CsRbPdSi2 in P3m1; DFT (LDA); effective mass of electrons: 0.24 m_0
hexagonal B<sub>2</sub>Cl<sub>3</sub>I<sub>3</sub> in P-6; mBEEF; effective mass of electrons: 2.14 m_0
monoclinic PbGe<sub>3</sub>O<sub>8</sub> in C2/m; DFT (LDA); effective mass of electrons: 0.18 m_0
trigonal BiSrCsBr<sub>6</sub> in P-31c, with the lattice vectors of CsCaBiBr<sub>6</sub>; DFT-r2SCAN; effective mass of electrons: 2.14 m_0
Ca2MnSbO6 in C2/m, +2.4% shear strain between [001] and [010]; DFT-HSE06 (remark: not the ground state); effective mass of electrons: 1.36 m_0
tetragonal lithium barium orthosilicate (Li<sub>2</sub>BaSiO<sub>4</sub>) in I-42m, +2% (100) biaxial strain, out-of-plane dimension fixed; DFT-PBEsol; effective mass of electrons: 0.49 m_0
dry ice (carbon dioxide), at a pressure of 2 GPa; DFT (LDA); effective mass of electrons: 1.83 m_0
CaIrO3-type alumina in Cmcm, at a pressure of 6 GPa; GLLB-SC; effective mass of electrons: 0.42 m_0
Pb2Zn2SeTe3 in P3m1; r2SCAN-L; effective mass of electrons: 0.45 m_0
monoclinic Au<sub>2</sub>AgCsSe<sub>2</sub> in C2/m; LAK; effective mass of electrons: 0.41 m_0
ReO3-type tungsten trioxide, at a pressure of 5 GPa; MS-B86bl (remark: doubtful); effective mass of electrons: 0.24 m_0 [experimental value: WO3 (P21/c) at ambient pressure: electron mass = 0.9 m_e (298 K, approximate value)]
orthorhombic magnesium titanate (MgTiO<sub>3</sub>) in Cmcm, with the lattice vectors of MgSiO<sub>3</sub>; WC; effective mass of electrons: 0.88 m_0
monoclinic TaCsAs<sub>2</sub>O<sub>8</sub> in C2/m, (010) in-plane biaxial strain of +1%; DFT-PBEsol (remark: doubtful); effective mass of electrons: 0.98 m_0
rhombohedral GeCl<sub>3</sub> in R-3; r2SCAN+D3(BJ); effective mass of electrons: 1.60 m_0
C2H3AgClN in P21/m; r2SCAN+D3(BJ); effective mass of electrons: 1.81 m_0
orthorhombic Al<sub>5</sub>PAs<sub>3</sub>Sb in Imm2; DFT-PBEsol (remark: doubtful); effective mass of electrons: 0.35 m_0
monoclinic CCl<sub>3</sub>F<sub>3</sub>Ge in C2/m, with the lattice vectors of CCl<sub>3</sub>F<sub>3</sub>Si; r2SCAN+D3(BJ) (remark: doubtful); effective mass of electrons: 2.17 m_0
triclinic Cu<sub>2</sub>HPS<sub>4</sub> in P1; DFT-r2SCAN; effective mass of electrons: 0.52 m_0
monoclinic ZrAl<sub>2</sub>ZnN<sub>4</sub> in Pm; rev-vdW-DF2; effective mass of electrons: 0.36 m_0
triclinic C<sub>16</sub>H<sub>8</sub>F<sub>6</sub>O<sub>6</sub>S<sub>2</sub> in P-1, at a pressure of 1.5 GPa; N12 (remark: doubtful); effective mass of electrons: 2.71 m_0
monoclinic Al<sub>2</sub>Ga<sub>4</sub>P<sub>3</sub>As<sub>3</sub> in Pm, uniaxial strain ε = +3.6% along [100]; DFT-r2SCAN; effective mass of electrons: 0.21 m_0
triclinic TlHg<sub>2</sub>LiTe<sub>4</sub> in P1; DFT-r2SCAN (remark: doubtful: the gap is so narrow that the bands may be inverted); effective mass of electrons: 0.04 m_0
rhombohedral rubidium dibromoiodide (RbIBr<sub>2</sub>) in R-3m, +2.4% axial strain along [0001] at fixed cross-section; GLLB-SC; effective mass of electrons: 1.01 m_0
cubic zinc telluride, under +1.12% shear between [110] and [001]; GLLB-SC; effective mass of electrons: 0.09 m_0 [experimental value: unstrained ZnTe (F-43m): electron mass = 0.124 m_e]
tetragonal KLa<sub>5</sub>S<sub>8</sub> in I-4; DFT-PBEsol; effective mass of electrons: 0.69 m_0
chalcopyrite MgSiN2 in I-42d, +2.4% biaxial strain in the (001) plane; LAK; effective mass of electrons: 0.44 m_0
orthorhombic SnPbS<sub>2</sub> in Amm2, with the lattice vectors of PbSnSe<sub>2</sub>; r2SCAN+SOC; effective mass of electrons: 0.19 m_0
C20H10I8O4 in P-1; r2SCAN+D3(BJ) (remark: doubtful); effective mass of electrons: 2.56 m_0
monoclinic CdSnMg<sub>2</sub>Se<sub>4</sub> in C2/m; MS1; effective mass of electrons: 0.27 m_0
rhombohedral MoLa<sub>6</sub>O<sub>12</sub> in R-3; DFT-PBEsol (remark: doubtful); effective mass of electrons: 4.88 m_0
tetragonal strontium tungstate, under +1.5% shear between [001] and [100]; DFT-PBEsol; effective mass of electrons: 2.91 m_0
triclinic K<sub>2</sub>Sb<sub>2</sub>SSe<sub>3</sub> in P1, at a pressure of 6 GPa; DFT-r2SCAN; effective mass of electrons: 0.31 m_0